DFT results

[SevenNet-0 (machine-learned potential)] NbLaBa2O6 in C2/m, -2.4% biaxial strain parallel to (010), zero out-of-plane strain: energy relative to the unstrained structure = 17.48 meV/atom, average of the two in-plane principal stresses (tension taken as positive) = -7.444 GPa
[SevenNet-l3i5 (machine-learned potential)] ordered Sn0.2Si0.3Ge0.5 in I-4m2, -2.4% uniaxial deformation along [110]: energy relative to the unstrained structure = 2.813 meV/atom, stress along the uniaxial loading direction (positive for tension) = -1.486 GPa